Relaxed structures from a DFT study of interstitial Cu at the Ga core of the 30° Shockley partial in GaP (F-43m)

They can include metastable forms and reference structures, such as a clean host or a free molecule. Learned potentials proposed many of the starting structures, and made any amorphous part.

The defect in the dipole's cell (CuGa288P288, charge -3), relaxed in r2SCAN:
577
Lattice="20.6184 -18.908 0.9328 19.5518 18.908 -0.8187 0 0 15.4207" pbc="T T T"
P 12.017 9.037 -0.346
Ga 27.628 9.866 -0.275
P 16.531 5.887 -0.18
P 23.227 5.892 -0.152
Ga 25.443 6.688 -0.204
P 18.743 9.032 -0.158
P 25.418 9.047 -0.202
Ga 14.258 9.82 -0.224
Ga 20.971 9.821 -0.152
P 14.286 12.186 -0.196
Ga 16.582 3.525 -0.117
Ga 18.761 6.67 -0.149
P 20.983 12.182 -0.115
Ga 16.525 12.966 -0.122
Ga 23.209 12.978 -0.141
P 23.252 15.337 -0.066
P 16.588 15.328 -0.038
Ga 18.83 16.128 -0.012
P 12.283 -0.411 0.113
Ga 14.488 0.381 0.051
Ga 12.424 -2.76 0.265
P 30.413 -3.519 0.375
Ga 10.271 -5.879 0.457
Ga 30.41 -5.873 0.506
P 10.222 -3.526 0.463
P 8.066 -6.699 0.577
Ga 5.929 -2.772 0.696
P 6.097 -0.409 0.838
Ga 32.671 -2.785 0.876
Ga 3.9 0.396 0.916
P 39.618 -0.411 1.073
Ga 37.419 0.392 1.131
P 4.078 2.762 1.157
Ga 6.345 3.535 1.227
P 32.905 -0.387 1.297
P 6.39 5.903 1.317
Ga 33.165 3.598 1.448
P 33.201 5.949 1.476
Ga 8.646 6.657 1.491
P 10.951 2.684 1.618
P 30.956 2.873 1.597
Ga 28.758 6.742 1.603
P 28.742 9.087 1.627
Ga 10.903 9.838 1.568
Ga 13.184 3.501 1.728
P 13.155 5.873 1.656
P 26.559 5.909 1.715
Ga 15.391 6.664 1.733
P 15.386 9.03 1.715
Ga 24.303 9.824 1.736
P 28.92 -0.413 1.816
P 17.722 2.741 1.829
P 24.407 2.744 1.825
Ga 19.944 3.525 1.837
Ga 26.613 3.545 1.758
P 19.885 5.885 1.785
Ga 22.108 6.672 1.775
P 22.083 9.032 1.771
Ga 17.62 9.816 1.767
P 17.642 12.179 1.805
P 24.302 12.179 1.774
Ga 19.873 12.972 1.822
Ga 24.541 0.38 1.911
P 19.928 15.333 1.904
Ga 22.162 16.138 1.884
P 15.64 -0.405 1.985
P 22.327 -0.408 1.959
Ga 11.112 0.337 2.033
Ga 17.848 0.382 1.957
P 18.004 -16.145 2.126
Ga 20.232 -15.35 2.094
P 20.232 -3.547 2.1
Ga 15.755 -2.761 2.113
Ga 22.457 -2.768 2.099
P 20.297 -12.987 2.167
Ga 15.864 -12.183 2.221
Ga 22.532 -12.2 2.177
P 15.869 -9.827 2.241
P 22.553 -9.837 2.201
Ga 24.792 -9.054 2.242
Ga 18.09 -9.045 2.2
P 18.068 -6.688 2.18
P 24.783 -6.692 2.213
Ga 13.603 -5.904 2.247
Ga 20.292 -5.905 2.166
P 13.549 -3.551 2.19
P 26.979 -3.539 2.179
Ga 29.232 -2.754 2.215
Ga 11.412 -9.041 2.348
Ga 27.026 -5.899 2.276
Ga 30.962 0.618 2.27
P 29.282 -9.87 2.386
P 11.389 -6.69 2.361
P 31.547 -6.7 2.462
Ga 6.966 -5.931 2.531
Ga 9.173 -2.753 2.477
P 6.98 -3.591 2.604
Ga 33.792 -5.933 2.666
P 33.864 -3.571 2.77
Ga 36.115 -2.786 2.843
P 2.765 -0.4 2.838
Ga 7.198 0.38 2.81
Ga 0.558 0.396 2.903
P 9.261 -0.532 3.1
P 36.349 -0.426 3.053
Ga 34.168 0.376 3.173
P 7.454 2.734 3.169
P 34.256 2.763 3.339
Ga 32.094 6.731 3.415
Ga 9.746 3.432 3.472
Ga 29.886 3.693 3.53
P 9.767 5.829 3.456
P 29.857 6.019 3.529
P 12.02 9.021 3.52
Ga 12.008 6.643 3.561
Ga 25.444 6.685 3.647
Ga 14.259 9.811 3.636
Ga 27.631 9.841 3.577
P 14.356 2.72 3.69
P 27.73 2.748 3.672
Ga 16.579 3.521 3.737
Ga 23.288 3.527 3.746
P 16.529 5.882 3.675
P 23.228 5.888 3.7
Ga 18.759 6.667 3.706
P 18.741 9.029 3.696
P 25.416 9.041 3.652
Ga 20.969 9.819 3.702
P 14.288 12.179 3.671
P 20.979 12.179 3.741
Ga 16.527 12.964 3.739
Ga 23.203 12.976 3.716
Ga 27.822 0.356 3.77
P 21.074 2.74 3.773
P 16.59 15.326 3.835
P 23.243 15.335 3.795
Ga 18.828 16.128 3.85
P 18.998 -0.405 3.887
P 25.619 -0.412 3.875
Ga 14.535 0.362 3.923
Ga 21.206 0.38 3.871
P 21.335 -16.142 4.013
Ga 23.581 -15.351 4.023
P 16.895 -3.55 4.038
Ga 19.107 -2.763 4.013
P 12.344 -0.422 3.99
Ga 16.908 -15.344 4.073
P 16.967 -12.981 4.134
P 23.645 -12.985 4.105
Ga 19.189 -12.195 4.101
P 19.204 -9.834 4.125
Ga 21.433 -9.05 4.124
P 21.417 -6.69 4.102
Ga 16.949 -5.906 4.106
Ga 23.652 -5.911 4.125
P 23.595 -3.552 4.05
Ga 12.445 -2.773 4.134
Ga 25.832 -2.767 4.074
Ga 25.892 -12.205 4.17
P 12.54 -9.833 4.249
P 25.919 -9.835 4.187
Ga 14.756 -9.046 4.176
P 14.734 -6.695 4.159
P 28.177 -6.671 4.239
Ga 28.167 -9.049 4.289
Ga 10.299 -5.954 4.338
Ga 30.423 -5.845 4.339
P 30.448 -3.457 4.25
P 8.074 -6.724 4.434
P 10.267 -3.622 4.366
Ga 5.915 -2.767 4.559
Ga 32.729 -2.746 4.684
P 6.037 -0.401 4.723
Ga 31.006 0.625 4.743
Ga 3.854 0.4 4.804
P 39.603 -0.409 4.935
Ga 37.402 0.392 5.011
P 4.066 2.766 5.021
P 33.052 -0.418 5.096
Ga 6.333 3.539 5.086
P 6.386 5.905 5.179
Ga 33.185 3.613 5.279
P 33.207 5.959 5.326
Ga 8.643 6.656 5.347
P 30.985 2.878 5.416
Ga 10.897 9.85 5.415
P 10.931 2.647 5.477
P 13.149 5.849 5.513
Ga 28.751 6.74 5.48
P 28.743 9.079 5.492
Ga 13.18 3.473 5.581
Ga 26.608 3.536 5.59
P 19.887 5.886 5.638
P 26.555 5.901 5.565
Ga 15.387 6.651 5.589
Ga 22.109 6.67 5.627
P 15.384 9.017 5.572
P 22.079 9.028 5.625
Ga 17.619 9.807 5.623
Ga 24.299 9.817 5.588
P 24.293 12.169 5.629
P 29.055 -0.356 5.697
P 17.732 2.741 5.679
P 24.4 2.742 5.678
Ga 19.95 3.526 5.691
P 17.641 12.169 5.661
Ga 19.87 12.964 5.678
Ga 22.147 16.134 5.741
P 15.713 -0.415 5.83
P 22.31 -0.41 5.821
Ga 17.898 0.384 5.808
Ga 24.515 0.379 5.791
P 19.923 15.325 5.76
Ga 11.144 0.305 5.92
P 18.001 -16.144 5.987
Ga 20.228 -15.347 5.953
P 20.295 -12.983 6.023
Ga 22.53 -12.195 6.034
P 18.07 -6.688 6.036
Ga 20.294 -5.905 6.022
P 13.591 -3.58 6.035
P 20.237 -3.547 5.954
P 26.999 -3.52 6.047
Ga 15.788 -2.772 5.966
Ga 22.463 -2.768 5.959
Ga 15.87 -12.179 6.074
P 15.871 -9.825 6.096
P 22.554 -9.832 6.057
Ga 18.092 -9.044 6.056
Ga 24.795 -9.049 6.104
P 24.79 -6.683 6.073
Ga 13.626 -5.931 6.099
Ga 27.034 -5.888 6.142
Ga 29.245 -2.694 6.094
P 29.281 -9.869 6.245
Ga 11.431 -9.103 6.202
P 11.432 -6.773 6.21
P 31.534 -6.677 6.308
Ga 6.958 -5.958 6.38
Ga 9.179 -2.902 6.355
Ga 33.783 -5.919 6.523
P 6.955 -3.617 6.462
P 33.831 -3.554 6.624
Ga 36.088 -2.773 6.7
P 2.714 -0.404 6.701
Ga 7.065 0.38 6.714
Ga 0.53 0.401 6.759
P 36.263 -0.406 6.926
P 9.154 -0.616 7.043
P 7.455 2.72 7.026
Ga 34.053 0.413 7.059
P 34.231 2.783 7.196
Ga 9.759 3.434 7.334
P 9.765 5.828 7.311
Ga 32.095 6.71 7.278
Ga 29.882 3.605 7.364
P 29.869 5.958 7.376
Ga 12.008 6.648 7.409
P 12.016 9.028 7.366
Ga 27.624 9.84 7.431
P 14.373 2.725 7.541
P 27.705 2.769 7.522
P 16.534 5.885 7.53
Ga 25.439 6.681 7.497
P 25.412 9.036 7.503
Ga 14.257 9.812 7.486
P 14.286 12.177 7.517
Ga 27.872 0.409 7.588
P 21.074 2.74 7.629
Ga 16.594 3.525 7.588
Ga 23.288 3.528 7.603
P 23.224 5.888 7.555
Ga 18.763 6.668 7.561
P 18.742 9.028 7.554
Ga 20.968 9.815 7.559
P 20.973 12.174 7.598
Ga 16.524 12.961 7.589
Ga 23.196 12.966 7.572
P 23.22 15.322 7.65
P 25.658 -0.399 7.715
Ga 14.614 0.374 7.738
Ga 21.201 0.38 7.738
P 16.589 15.323 7.674
Ga 18.823 16.127 7.7
P 12.455 -0.452 7.782
P 18.998 -0.406 7.757
P 21.33 -16.139 7.872
Ga 16.899 -15.347 7.932
Ga 23.573 -15.343 7.885
P 16.904 -3.554 7.901
P 23.603 -3.544 7.909
Ga 19.115 -2.764 7.872
Ga 25.843 -2.755 7.95
P 16.96 -12.982 7.992
P 23.641 -12.98 7.963
Ga 19.184 -12.195 7.959
Ga 25.891 -12.209 8.035
P 19.202 -9.833 7.982
P 25.918 -9.839 8.047
Ga 14.756 -9.057 8.037
Ga 21.432 -9.047 7.982
P 14.74 -6.704 8.024
P 21.418 -6.687 7.959
Ga 16.954 -5.91 7.966
Ga 23.654 -5.905 7.987
Ga 12.493 -2.811 7.969
P 12.543 -9.855 8.121
Ga 28.164 -9.048 8.148
P 28.171 -6.671 8.101
P 30.422 -3.454 8.11
Ga 10.325 -6.061 8.158
Ga 30.416 -5.841 8.201
P 10.348 -3.754 8.163
P 8.073 -6.731 8.285
Ga 5.88 -2.78 8.415
Ga 32.687 -2.721 8.544
P 5.92 -0.413 8.594
Ga 3.767 0.412 8.664
P 39.59 -0.411 8.785
Ga 37.398 0.392 8.847
P 32.865 -0.367 8.947
P 4.058 2.767 8.879
Ga 6.343 3.513 8.957
P 6.388 5.887 9.039
Ga 33.164 3.603 9.157
P 33.2 5.952 9.196
Ga 8.643 6.653 9.206
P 9.217 -0.621 9.336
P 10.987 2.679 9.323
P 30.945 2.908 9.298
Ga 28.753 6.741 9.31
P 28.745 9.081 9.337
Ga 10.895 9.856 9.266
Ga 13.213 3.511 9.431
P 13.163 5.878 9.362
P 26.553 5.915 9.417
Ga 15.398 6.668 9.443
P 15.386 9.031 9.427
Ga 24.305 9.82 9.443
P 28.884 -0.411 9.549
P 17.732 2.742 9.538
P 24.401 2.744 9.534
Ga 19.951 3.526 9.547
Ga 26.602 3.557 9.456
P 19.889 5.886 9.495
Ga 22.111 6.672 9.485
P 22.084 9.03 9.481
Ga 17.62 9.815 9.479
P 17.635 12.176 9.518
P 24.303 12.174 9.48
Ga 19.865 12.966 9.535
Ga 24.528 0.379 9.636
P 19.91 15.326 9.618
Ga 22.135 16.131 9.6
P 15.693 -0.41 9.699
P 22.317 -0.408 9.675
Ga 11.321 0.344 9.663
Ga 17.886 0.385 9.675
P 17.997 -16.145 9.84
Ga 20.222 -15.345 9.81
P 20.235 -3.546 9.814
Ga 15.79 -2.767 9.824
Ga 22.462 -2.768 9.82
P 20.292 -12.983 9.879
Ga 15.864 -12.182 9.936
Ga 22.526 -12.194 9.892
P 22.55 -9.833 9.914
Ga 18.09 -9.045 9.915
P 18.069 -6.688 9.898
P 24.783 -6.687 9.932
Ga 20.293 -5.905 9.881
P 13.594 -3.575 9.902
P 26.987 -3.529 9.92
Ga 30.92 0.643 9.876
P 15.869 -9.827 9.959
Ga 24.79 -9.049 9.963
Ga 13.625 -5.928 9.958
Ga 27.025 -5.889 10.009
Ga 9.215 -2.901 10.034
Ga 29.246 -2.737 10.011
P 29.28 -9.871 10.101
Ga 11.432 -9.097 10.069
P 11.43 -6.766 10.083
P 31.53 -6.677 10.163
Ga 6.968 -5.942 10.232
P 6.981 -3.597 10.295
Ga 33.778 -5.919 10.364
P 33.846 -3.556 10.446
Ga 36.1 -2.788 10.543
Ga 7.235 0.332 10.459
P 2.675 -0.408 10.567
Ga 0.496 0.401 10.626
P 36.305 -0.425 10.763
Ga 34.104 0.351 10.865
P 7.513 2.682 10.871
P 34.237 2.746 11.045
Ga 32.095 6.736 11.144
Ga 9.795 3.43 11.191
Ga 29.876 3.719 11.239
P 9.777 5.827 11.16
P 29.854 6.039 11.241
P 12.016 9.036 11.219
Ga 12.013 6.657 11.264
Ga 14.255 9.824 11.342
Ga 27.633 9.844 11.286
Ga 27.763 0.417 11.442
P 14.367 2.737 11.398
P 27.712 2.792 11.373
Ga 16.591 3.527 11.446
P 16.535 5.888 11.385
P 23.229 5.89 11.411
Ga 18.764 6.67 11.416
Ga 25.444 6.689 11.357
P 18.744 9.031 11.407
P 25.418 9.044 11.36
Ga 20.971 9.819 11.413
P 14.275 12.191 11.374
P 20.981 12.179 11.45
Ga 16.516 12.966 11.448
Ga 23.205 12.974 11.422
P 21.073 2.741 11.487
Ga 23.288 3.529 11.459
P 16.574 15.328 11.542
P 23.245 15.332 11.492
P 18.991 -0.403 11.62
P 25.595 -0.421 11.589
Ga 14.541 0.38 11.592
Ga 21.202 0.38 11.596
Ga 18.813 16.127 11.564
P 21.323 -16.14 11.728
Ga 23.57 -15.344 11.743
Ga 19.109 -2.761 11.731
P 12.353 -0.422 11.651
Ga 16.893 -15.354 11.784
P 16.959 -12.988 11.848
P 23.64 -12.982 11.819
Ga 19.182 -12.199 11.816
P 19.2 -9.837 11.839
Ga 21.429 -9.05 11.839
P 21.413 -6.691 11.816
Ga 16.949 -5.902 11.825
Ga 23.646 -5.905 11.846
P 16.895 -3.546 11.765
P 23.594 -3.548 11.763
Ga 12.457 -2.78 11.811
Ga 25.892 -12.211 11.888
P 25.92 -9.84 11.9
Ga 14.756 -9.042 11.897
P 14.734 -6.69 11.888
Ga 25.846 -2.786 11.851
P 12.541 -9.828 11.993
Ga 28.163 -9.034 12.002
P 28.175 -6.661 11.958
Ga 10.303 -5.953 11.995
Ga 30.413 -5.783 12.044
P 10.281 -3.617 11.985
P 30.395 -3.425 12.027
P 8.078 -6.719 12.137
Ga 5.914 -2.758 12.26
Ga 30.914 0.684 12.34
Ga 32.666 -2.781 12.356
P 6.028 -0.397 12.387
Ga 3.846 0.394 12.467
P 39.575 -0.41 12.662
Ga 37.372 0.389 12.726
P 4.076 2.756 12.72
P 32.955 -0.42 12.814
Ga 6.361 3.494 12.793
P 6.396 5.876 12.88
Ga 33.179 3.609 12.991
P 33.208 5.957 13.046
P 30.975 2.896 13.12
Ga 8.647 6.653 13.053
Ga 10.893 9.862 13.119
P 10.979 2.687 13.19
P 13.162 5.882 13.218
Ga 28.754 6.752 13.2
P 28.742 9.095 13.208
P 9.084 -0.55 13.257
P 28.959 -0.392 13.331
Ga 13.2 3.514 13.291
Ga 26.603 3.555 13.307
P 26.555 5.918 13.28
Ga 15.397 6.67 13.297
Ga 22.11 6.672 13.34
P 15.388 9.034 13.279
P 22.084 9.031 13.336
Ga 17.622 9.817 13.333
Ga 24.304 9.823 13.3
P 24.302 12.177 13.334
P 17.725 2.743 13.395
P 24.399 2.748 13.391
Ga 19.948 3.525 13.405
P 19.887 5.886 13.351
P 17.643 12.178 13.369
Ga 19.874 12.97 13.387
Ga 22.164 16.136 13.446
P 22.308 -0.41 13.54
Ga 17.85 0.384 13.529
Ga 24.514 0.383 13.508
P 19.931 15.33 13.467
P 15.638 -0.4 13.557
Ga 11.168 0.334 13.556
P 17.99 -16.148 13.697
Ga 20.219 -15.35 13.666
P 20.29 -12.987 13.735
Ga 22.525 -12.198 13.747
Ga 20.29 -5.905 13.736
P 20.23 -3.547 13.671
Ga 15.76 -2.757 13.681
Ga 22.457 -2.771 13.671
Ga 15.868 -12.177 13.789
P 15.87 -9.823 13.814
P 22.55 -9.837 13.768
Ga 18.09 -9.043 13.77
Ga 24.788 -9.046 13.812
P 18.067 -6.687 13.753
P 24.788 -6.688 13.781
Ga 13.605 -5.901 13.815
Ga 27.018 -5.83 13.844
P 13.555 -3.547 13.758
P 27.067 -3.491 13.76
Cu 29.224 -2.721 13.844
P 29.281 -9.872 13.95
Ga 11.413 -9.04 13.927
P 11.391 -6.688 13.939
Ga 9.169 -2.756 13.918
P 31.523 -6.674 14.011
Ga 6.965 -5.934 14.083
P 6.979 -3.597 14.148
Ga 33.767 -5.911 14.231
P 33.806 -3.546 14.323
Ga 7.265 0.361 14.348
Ga 36.066 -2.779 14.41
P 2.757 -0.404 14.403
Ga 0.559 0.396 14.468
P 36.25 -0.411 14.642
Ga 30.93 -1.021 14.721
P 7.49 2.715 14.742
Ga 34.04 0.402 14.778
P 34.226 2.775 14.908
Ga 9.772 3.449 15.039
P 9.773 5.841 15.017
Ga 32.089 6.729 14.99
Ga 29.884 3.593 15.087
P 29.872 5.954 15.093
Ga 12.012 6.659 15.12
P 27.7 2.781 15.235
Ga 27.867 0.418 15.259
P 14.355 2.737 15.257
P 21.073 2.741 15.343
Ga 23.289 3.531 15.316
P 25.663 -0.408 15.421
Ga 21.188 0.379 15.449
P 18.976 -0.404 15.468
P 21.337 -16.143 15.575
Ga 16.893 -15.351 15.643
Ga 23.584 -15.353 15.586
P 16.883 -3.545 15.614
P 23.592 -3.546 15.619
Ga 19.099 -2.762 15.584
Ga 25.842 -2.78 15.594
P 16.959 -12.986 15.702
P 23.645 -12.99 15.669
Ga 19.184 -12.199 15.67
Ga 25.894 -12.216 15.729
P 19.202 -9.837 15.693
P 25.915 -9.848 15.747
Ga 21.431 -9.051 15.691
Ga 14.749 -9.042 15.748
P 14.723 -6.687 15.735
P 21.416 -6.691 15.67
Ga 16.941 -5.902 15.676
Ga 23.65 -5.905 15.687
P 12.53 -9.825 15.833
Ga 28.158 -9.05 15.85
P 28.162 -6.681 15.795
